Crystal & Symmetry & Functional & V/N [A^3/atom] \\
\hline
BaZnOSe & Cmcm & r²SCAN & 20.9 \\